Simulation summary

We ran LDA on SbNbSe4 in P-6m2 and found that its atomic volume is 22.4 Å^3/atom.